Simulation summary

ZrOSe (R-3m) | r2SCAN+rVV10 | shear modulus: 32 GPa | Young's modulus: 80 GPa
orthorhombic CaLaAlSi (Amm2, #38) | r²SCAN | shear modulus: 35 GPa | Young's modulus: 86 GPa
tetragonal Co5Au2Ga2 (I4/mmm, #139) | r²SCAN | shear modulus: 54 GPa | Young's modulus: 146 GPa
hexagonal Ni2TiGe (P6_3/mmc, #194) | r²SCAN | shear modulus: 87 GPa | Young's modulus: 226 GPa
orthorhombic tantalum mononitride (Amm2, #38) | r²SCAN | shear modulus: 218 GPa | Young's modulus: 538 GPa; vs lab value: TaN (hexagonal): Young's modulus 590 GPa
La3Bi2Ga3O12 (Ia-3d) | r²SCAN | shear modulus: 52 GPa | Young's modulus: 139 GPa
YScAl (P63/mmc) | r²SCAN | shear modulus: 46 GPa | Young's modulus: 111 GPa
triclinic Lu14ZrTe18 (P1, #1) | r2SCAN+rVV10 | shear modulus: 35 GPa | Young's modulus: 86 GPa
Co2GaGeSb (P3m1) | r²SCAN | shear modulus: 36.6 GPa | Young's modulus: 100 GPa
Sc2Ni2In (Immm) | r²SCAN | shear modulus: 39 GPa | Young's modulus: 103 GPa
trigonal Pd5Cu12As6 (P31m, #157) | r²SCAN | shear modulus: 23 GPa | Young's modulus: 66 GPa
K4YBi3S8 (R-3m) | r2SCAN+rVV10 | shear modulus: 30 GPa | Young's modulus: 75 GPa